DFT results

- bare GaAs(110), surface As atom (bonded to 2 Ga, and to O of the adsorbate; 1.3 Å above the adsorbate-free surface's top heavy atom) beside intact adsorbed O3, coverage 0.74 per nm²: PBEsol ΔSCF on r2SCAN+rVV10 geometries (remark: its lab check passed, but had no case like this; at best metastable, as a reacted form is lower; a bond of the surface opens) As 3d5/2 core-level shift with respect to the substrate line 0.67 eV